Simulation summary

| crystal | case | functional | remark | mean energy of the Ge p level in the valence band (above the valence band edge) [eV] | bottom of the Ge p level in the valence band (above the valence band edge) [eV] | top of the Ge p level in the valence band (above the valence band edge) [eV] | filling of the Ge p level in the valence band [%] | share on Ge of the Ge p level in the valence band [%] |
|---|---|---|---|---|---|---|---|---|
| P63mc 4H-SiC with 2.08% Ge occupancy of the C sublattice (1.0×10²¹ cm⁻³) | r2SCAN cell dimensions of the dopant-free crystal, periodic neutral dopants, k site 4-fold coordinated by Si, local point group 3m, spin-orbit effects excluded | TASK on r2SCAN geometries | not checked against measurements; another form is close in energy, and other methods may prefer it | -0.30 | -0.45 | -0.14 | 100 | 27 |